DFT results

| formula | symmetry | method | remark | electron effective mass m* [m_0] |
|---|---|---|---|---|
| ordered Sn0.2Si0.8C | R3m, rhombohedral | TPSS | doubtful: the gap is so narrow that the bands may be inverted | 0.29 |